When a missing O atom paired with a C-on-O substitution (VO–CO) in monoclinic gallium(III) oxide (3-fold Ga-coordinated O site (mean distance 1.91 Å) and 4-fold Ga-coordinated O site (mean distance 2.01 Å), total magnetic moment 1 μB for q = +1 and 0 μB for q = 0, metastable configuration for q = +1) is calculated with HSE (remark: one charge is never the lowest (negative U); the host also self-traps holes; from an extrapolated curve; such barriers missed their lab check, and real ones can be far lower), the classical capture barrier from the configuration-coordinate curves (hole capture at charge 0) is 0.45 eV.
When a Co-on-Al substitution (CoAl) in sapphire (aluminum oxide) (N↑ − N↓ equivalent to 1 μB at q = +1 and 0 μB at q = 0) is calculated with HSE (remark: such barriers missed their lab check, and real ones can be far lower), the classical capture barrier from the configuration-coordinate curves (hole capture at charge 0) is 0.02 eV and the Marcus capture barrier (hole capture at charge 0) is 0.01 eV.
When F on O's site next to In on Hf's site in monoclinic HfO2 (P21/c) (on the O site with 3 Hf neighbours at a mean 2.08 Å, net spin 1 μB at charge +1 and 0 μB at charge 0) is calculated with HISS (remark: the host also self-traps holes; from an extrapolated curve; such barriers missed their lab check, and real ones can be far lower), the classical capture barrier from the configuration-coordinate curves (hole capture at charge 0) is 0.05 eV and the Marcus capture barrier (hole capture at charge 0) is 0.05 eV.
When a Ca-on-Ga substitution paired with a Be-on-Ga substitution (CaGa–BeGa) in hexagonal gallium nitride (N↑ − N↓ equivalent to 1 μB at q = +1 and 0 μB at q = 0) is calculated with r²SCAN (remark: one charge would lose its carrier to a band; such barriers missed their lab check, and real ones can be far lower), the classical capture barrier from the configuration-coordinate curves (electron capture at charge +1) is 0.65 eV.
We ran HISS on interstitial Ru (Ru_i) in 4H-silicon carbide (N↑ − N↓ equivalent to 1 μB at q = -1 and 0 μB at q = -2) (remark: the carrier changes its orbital on the way; such barriers missed their lab check, and real ones can be far lower) and found that its classical capture barrier from the configuration-coordinate curves (electron capture at charge -1) is 0.03 eV, its Marcus capture barrier (electron capture at charge -1) is 0.02 eV and its Marcus capture barrier (hole capture at charge -2) is 2.17 eV.
When Au on Zr's site in monoclinic ZrO2 (P21/c) (net spin 1 μB at charge -2 and 0 μB at charge -3, in a metastable form at charge -2) is calculated with r²SCAN (remark: it has rearranged away from the named sites; one vibration describes it poorly; the host also self-traps holes; such barriers missed their lab check, and real ones can be far lower), the classical capture barrier from the configuration-coordinate curves (hole capture at charge -3) is 0.43 eV and the Marcus capture barrier (hole capture at charge -3) is 0.07 eV.
When interstitial H paired with a P-on-Si substitution (H_i–P_Si) in alpha-quartz silica (M_tot = 1 μ_B at q = -1, M_tot = 0 μ_B at q = -2, metastable state at q = -2) is calculated with r²SCAN (remark: one charge is never the lowest (negative U); the pair isn't bound at some charges; one vibration describes it poorly; such barriers missed their lab check, and real ones can be far lower), the classical capture barrier from the configuration-coordinate curves (electron capture at charge -1) is 0.64 eV.
When a missing N atom paired with a B-on-Al substitution (VN–BAl) in wurtzite aluminum nitride (P6_3mc, #186) (M_tot = 1 μ_B at q = -2, M_tot = 0 μ_B at q = -3, metastable state at q = -2) is calculated with r²SCAN (remark: it has rearranged away from the named sites; one charge is never the lowest (negative U); the same atoms are lower as another defect; such barriers missed their lab check, and real ones can be far lower), the classical capture barrier from the configuration-coordinate curves (electron capture at charge -2) is 0.07 eV and the Marcus capture barrier (electron capture at charge -2) is 0.06 eV.
We ran HSE on Ge on Si's site next to Se on Si's site in diamond cubic Si (Fd-3m) (net spin 1 μB at charge +1 and 0 μB at charge 0) (remark: from an extrapolated curve; such barriers missed their lab check, and real ones can be far lower) and found that its classical capture barrier from the configuration-coordinate curves (electron capture at charge +1) is 0.82 eV.